PBE run on In2AlGaSn8P4 in P-6m2 (remark: doubtful: the cell and its end members may not have kept one structure) finished: energy of mixing from InAlSn4P2 and InGaSn4P2 in the P-6m2 structure = 0.199 meV/atom